First-principles data

compound	space group	case	functional	activation barrier for oxygen vacancy migration in three dimensions [eV]
ordered BaHf0.5Ti0.5O3	Fm-3m, no. 225	ion: O, by: vacancy, directions: 3	r²SCAN (on a learned potential's structures, which DFT didn't relax again where its forces were small, with any size correction from that potential's own relaxations)	0.83